Computed values

Crystal; Symmetry; Method; Remark; Result
La2Ag3Cu3Al4; Amm2; PET-OMAD-S (machine-learned potential); without LO-TO splitting; top zone-centre optical mode 366 cm⁻¹
tetragonal CsBr2F; P4/mmm, no. 123; DFT-PBEsol; -; enthalpy of formation -1.5 eV/atom